Ce-substituted Pbca ZrO$_{2}$ (antipolar orthorhombic), Ce/(all cations) = 12.5%, lattice-matched to the polar phase's (001) plane under -2% biaxial strain, own minimum-energy orientation, cation disorder from a single Zr$_{28}$Ce$_{4}$O$_{64}$ SQS; HSE06 on r²SCAN+rVV10 geometries (remark: not checked against measurements); highest filled level relative to the polar Pca21 film's (aligned at the anions) -0.16 eV; lowest empty level relative to the polar Pca21 film's (aligned at the anions) -0.15 eV
Ce-doped tetragonal HfO$_{2}$ (P42/nmc) with 12.5% of the cation sites substituted, lattice-matched to the polar phase's (001) plane under +2% biaxial strain, own minimum-energy orientation, cation disorder from a single Hf$_{28}$Ce$_{4}$O$_{64}$ SQS; HSE06 on r²SCAN+rVV10 geometries (remark: not checked against measurements; the tetragonal cell is distorted, and is tetragonal only on average); highest filled level relative to the polar Pca21 film's (aligned at the anions) -0.07 eV; lowest empty level relative to the polar Pca21 film's (aligned at the anions) 0.16 eV
antipolar orthorhombic Pbca ZrO$_{2}$ with an uncompensated oxygen-vacancy concentration of 3.12% of O sites, Zr$_{32}$O$_{62}$ supercell in its lowest-energy orientation, clamped to the 0% biaxially strained (111) plane of the polar phase; HSE06 on r²SCAN+rVV10 geometries (remark: not checked against measurements); highest filled level relative to the polar Pca21 film's (aligned at the anions) 0.14 eV; lowest empty level relative to the polar Pca21 film's (aligned at the anions) -0.16 eV
vacancy-compensated Lu-doped Pca2₁ HfO$_{2}$, Lu on 6.25% of cation sites and vacancies on 1.56% of O sites, lattice-matched to the polar phase's (111) plane under -2% biaxial strain, own minimum-energy orientation, cation disorder from a single Hf$_{30}$Lu$_{2}$O$_{63}$ SQS; HSE06 on r²SCAN+rVV10 geometries (remark: not checked against measurements); highest filled level relative to the polar Pca21 film's (aligned at the anions) 0.00 eV; lowest empty level relative to the polar Pca21 film's (aligned at the anions) 0.00 eV